Computed values

At the HSE06 ΔSCF level, a Hf atom (bonded to 6 O at 1.95 to 2.32 Å; 3.4 Å from the defect's centre; 1.4 Å into the monoclinic HfO2 from the interface) at an O vacancy with added 2 H (charge +4; 0.1 Å into the amorphous SiO2 from the interface) in a stack of m-HfO<sub>2</sub>(001) on a-SiO<sub>2</sub> (remark: atoms' shifts narrowly missed their lab check; one small model of the interface; the passivant doesn't stay bonded at the defect; the frozen core made Hf's shifts 21% too large in test molecules) shows a core-level Hf 4f binding-energy shift (relative to the same atom without the defect) of 1.17 eV.